At the PBE+D3(BJ) level, SiGe5N8 (space group Pm, monoclinic) (remark: doubtful: it includes the strain energy of another functional's geometry) shows a formation energy referenced to the P63/m phases of Si3N4 and Ge3N4 of 10.84 meV per atom.